Computed values

Ga₅In₃TeSe₇ in #8, +0.8% biaxial strain parallel to (100) by PBE+D3(BJ) -> maximum first-shell bond length around tellurium 2.799 Å, out-of-plane strain normal to (100) -0.497 %
Sn₂Ge₃Si₃ in #6 by SevenNet-0 (machine-learned potential) -> frequency of the lowest Γ-point optical mode (negative values denote imaginary frequencies) 48.34 cm-1
ZnMgO₂ in #31, +1.6% biaxial strain parallel to (001) by GGA-PBE -> maximum first-shell bond length around magnesium 2.003 Å, out-of-plane strain normal to (001) -1.661 %
Hg5S3Se2 in R3m by Stillinger-Weber (force field) (remark: without LO-TO splitting) -> highest Γ-point phonon frequency 342 cm-1
HfTiSi2 in Pmc21, -1% uniaxial strain along [010] by MACE-MPA-0 (machine-learned potential) -> energy relative to the unstrained structure 1.398 meV per atom, axial stress under uniaxial loading (tensile positive) -2.804 GPa
TaTiSr₂O₆ in #123 by vdW-DF-cx -> formation energy from the elements -3.5 eV atom⁻¹
LiScBi2O7 in C2 by GGA-PBE -> ρ 6.293 g/cm3, average nearest-neighbor distance ⟨dNN⟩ 2.037 Å, unit cell dimension a 7.299 Å, b-axis lattice constant 7.892 Å, unit cell dimension c 5.435 Å, lattice parameter β (conventional cell) 101.3 deg
SnSi5 in P3m1 by PET-OMAD-S (machine-learned potential) (remark: without LO-TO splitting) -> highest Γ-point phonon frequency 474 cm-1